Compound; Space group; Case; Theory; Remark; Surface formation energy [J m-2]
Fe2GeMn; Fm-3m, cubic; (111) slab; DFT-r2SCAN; -; 1.8
Ge4Ni3Th3; I-43d, cubic; (211) slab, spin polarisation off; DFT-r2SCAN; -; 1.4
Pd2SiTm; Pnma, orthorhombic; (110) slab; DFT-r2SCAN; -; 1.5
K4MgBr6; R-3c; (11-20) surface; r2SCAN+rVV10; -; 0.2
BaDy2MnO5; Pnma; (100) surface; r2SCAN+U; -; 1.2
Bi2Zr; Pnnm, orthorhombic; (110) slab; DFT-r2SCAN; -; 0.7
HfMnB3; Cmcm; (131) surface, no spin; DFT-r2SCAN; -; 2.6
Pd2Se3; Pmmn; (001) surface; r2SCAN+rVV10; -; 0.1
Ir2W; Cmcm, orthorhombic; (310) slab; DFT-r2SCAN; -; 3.2
MoNb2; I4/mmm, tetragonal; (103) slab; DFT-r2SCAN; -; 2.5
IrTe2; C2/m; (201) surface; DFT-r2SCAN; -; 0.6
AlNi2Ti; Fm-3m, cubic; (111) slab, spin polarisation off; DFT-r2SCAN; -; 2.3
Ce2O2Sn; I4/mmm, tetragonal; (105) slab; DFT-r2SCAN; perhaps lowered by a distortion; 0.9
Be2MnPt; Fm-3m, cubic; (111) slab; DFT-r2SCAN; -; 1.9
Na2O13Ti6; C2/m, monoclinic; (20-1) slab; DFT-r2SCAN; -; 0.8
Cr3Si-type Nb3Os; -; (100) slab; DFT-PBEsol; -; 2.9